First-principles data

Within GGA-PBE, SrPbF4 (R-3m) (+1% biaxial strain in the (0001) plane) is found to have a ΔE vs. the undeformed cell of 0.702 meV atom⁻¹ and a direction-averaged in-plane stress σ_ip (positive for tension) of 0.932 GPa.

Within PW91, wurtzite InN (P63mc) (-0.5% biaxial strain in the (11-20) plane) is found to have a ΔE vs. the undeformed cell of 0.466 meV atom⁻¹ and a direction-averaged in-plane stress σ_ip (positive for tension) of -0.920 GPa.

Within rigid-ion Morse (force field), ordered Sn₀.₅Si₀.₂₅Ge₀.₂₅O₂ (Pmmm, #47) (ε_biax = +1% in the (001) plane, all other strains zero) is found to have a ΔE vs. the undeformed cell of 4.056 meV atom⁻¹ and a direction-averaged in-plane stress σ_ip (positive for tension) of 6.087 GPa.

MoSeTe (R3m, #160) (ε_biax = +2% in the (0001) plane) was studied in PBE+D3(BJ), where its ΔE vs. the undeformed cell equals 9.087 meV atom⁻¹ and its direction-averaged in-plane stress σ_ip (positive for tension) equals 3.389 GPa.

Al2CTe (R3m) (+1.5% shear strain between [1-100] and [0001]) was studied in PET-OMat-S (machine-learned potential), where its ΔE vs. the undeformed cell equals 0.228 meV atom⁻¹ and its τ_shear equals 0.266 GPa.

ordered Ge₀.₃₇₅Si₀.₆₂₅ (Amm2, #38) (ε_biax = +2% in the (100) plane) was studied in GFN1-xTB (tight binding), where its ΔE vs. the undeformed cell equals 8.500 meV atom⁻¹ and its direction-averaged in-plane stress σ_ip (positive for tension) equals 2.892 GPa.

Within MACE-MPA-0+D3(BJ) (machine-learned potential), SrSnO3 (Imma) (+0.75% biaxial strain in the (001) plane) is found to have a ΔE vs. the undeformed cell of 1.211 meV atom⁻¹ and a direction-averaged in-plane stress σ_ip (positive for tension) of 1.888 GPa.

Within GGA-PBE, ordered In₀.₅Ga₁.₅O₃ (Cm, #8) (-3% axial strain in the [001] direction) is found to have a ΔE vs. the undeformed cell of 3.888 meV atom⁻¹ and a uniaxial stress (+ tensile, − compressive) of -3.512 GPa.

Within CHGNet 0.3.0 (machine-learned potential), VNbO₄ (P4̄2₁m, #113) (ε_biax = -0.8% in the (110) plane) is found to have a ΔE vs. the undeformed cell of 1.667 meV atom⁻¹ and a direction-averaged in-plane stress σ_ip (positive for tension) of -3.036 GPa.

CoPd (P3m1, #156) (+2.4% axial strain in the [0001] direction) was studied in PET-OMat-S (machine-learned potential), where its ΔE vs. the undeformed cell equals 5.466 meV atom⁻¹ and its uniaxial stress (+ tensile, − compressive) equals 5.424 GPa.

Within GFN1-xTB (tight binding), B₈N₇P (Pm, #6) (uniaxially strained by +1.6% along [010], zero transverse strain) is found to have a ΔE vs. the undeformed cell of 3.801 meV atom⁻¹ and a uniaxial stress (+ tensile, − compressive) of 11.28 GPa.

Within MACE-MPA-0 (machine-learned potential), BaHf2O5 (C2/m) (+0.75% uniaxial strain along [010]) is found to have a ΔE vs. the undeformed cell of 0.534 meV atom⁻¹ and a uniaxial stress (+ tensile, − compressive) of 1.504 GPa.